{"compound": "gas-phase reaction Ti(NMe2)3(OEt) → TiH(NMe2)3 + MeCHO", "method": "CCSD(T)//PBE0-D3(BJ)", "remark": "not checked against measurements", "reaction enthalpy at 298 K [kJ/mol]": 227.3}
{"compound": "gas-phase reaction SiCl2(CH3)2 → SiClCH3 + CH3Cl", "method": "ωB97M-V//PBE0-D3(BJ)", "remark": "not checked against measurements", "reaction enthalpy at 298 K [kJ/mol]": 363.3}